Within DFT-PBEsol, intermetallic Ta3Cu2Al3(11-20) (space group P3m1) (4.4 Å film) is found to have a surface energy γ of 1.78 J/m2.
Within SCAN+rVV10, a neutral V_{Al} center (site 1 of 9) in intermetallic PtNiAl3 (space group P3m1) (45-atom cell, from the pure elements) (remark: doubtful: it includes the strain energy of another functional's geometry) is found to have a ΔEf of 3.73 eV.
Within DFT-r2SCAN, SrMg5TeSe5 (space group P1) is found to have a formation energy per atom of -1.48 eV per atom.
Within DFT (LDA), cobalt nickel silicide (Co2Ni3Si10) (space group I4/mmm) (remark: doubtful: it includes the strain energy of another functional's geometry) is found to have a formation energy per atom of -0.56 eV per atom.